Computed values

[PBEsol+DMFT] (10-10) MnFe surface (space group P-3m1, No. 164), film thickness 4.2 Å: max. long-lived d moment (PM state) = 1.744 μ_B, largest instantaneous d-shell magnetic moment = 2.645 μ_B, mass enhancement factor = 2.686
[PBEsol+DMFT] LaCo2BP (space group I4mm): max. long-lived d moment (PM state) = 0.129 μ_B, largest instantaneous d-shell magnetic moment = 1.403 μ_B
[PBEsol+DMFT] Ba2CaRuO6 (space group Fm-3m), (110) surface, 11.7 Å film (remark: not the ground state): max. long-lived d moment (PM state) = 2.185 μ_B, largest instantaneous d-shell magnetic moment = 2.542 μ_B
[PBEsol+DMFT] Cr3CN (space group Cmcm, No. 63): max. long-lived d moment (PM state) = 0.368 μ_B, largest instantaneous d-shell magnetic moment = 1.982 μ_B, mass enhancement factor = 1.414
[PBEsol+DMFT] (110) FeCo2Al3 surface (space group P4/mmm, No. 123), film thickness 8.0 Å: max. long-lived d moment (PM state) = 1.746 μ_B, largest instantaneous d-shell magnetic moment = 2.207 μ_B, mass enhancement factor = 2.481
[PBEsol+DMFT] W4Mo (space group I4/m), (100) surface, 10.6 Å film: max. long-lived d moment (PM state) = 0.122 μ_B, largest instantaneous d-shell magnetic moment = 1.772 μ_B, mass enhancement factor = 1.031
[PBEsol+DMFT] Mn4GeS8, (001)-cut slab, thickness ≈ 14 Å, indices referred to the ordered cell: max. long-lived d moment (PM state) = 2.228 μ_B, largest instantaneous d-shell magnetic moment = 2.763 μ_B